Al$_{3}$Pt/amorphous HfSiO$_{4}$ interface / r²SCAN (remark: a learned potential made the glass; this method failed a lab check: effective work function on HfO₂) / effective work function 4.00 eV